DFT results

Q: What does HSE06-D3(BJ)//r2SCAN+rVV10 give for the reaction O-[C3H9Si]* + MoO2(acac)2 → O-MoO(acac)2(O[C3H9Si])* (MoO2(acac)2 = bis(acetylacetonato)dioxomolybdenum) at a full inhibitor layer of (dimethylamino)trimethylsilane (bound by SiMe3(NMe2) + H* → SiC3H9* + C2H7N; 2.7 per nm²) on amorphous Al2O3 with 7.2 OH per 100 Å² of surface (1.11 nm² cell) (remark: not checked against measurements; one patch of a glass that a learned potential made; the slab has a lower form)?
A: The transition-state energy (relative to the separated reactants) is 1.08 eV, the activation barrier (from the adsorbed state) is 2.09 eV and the reaction energy (from the separated reactants to the adsorbed products) is 0.38 eV.